PET-MAD-S 1.6 (machine-learned potential) gives Ti2NbN3 [Immm] (-2% biaxial strain in the (100) plane) an atomic volume of 9.7 Å³ per atom.
r2SCAN predicts that PbSrZrSnO6 [F-43m, #216] has an atomic volume of 13.9 Å³ per atom.
GFN1-xTB (tight binding) predicts that ordered PbS0.2Se0.8 [Immm, #71] (+3.6% uniaxial strain along [001]) has an atomic volume of 25.6 Å³ per atom.
PBEsol gives TaNb5N6 [P-6m2, #187] an atomic volume of 10.6 Å³ per atom.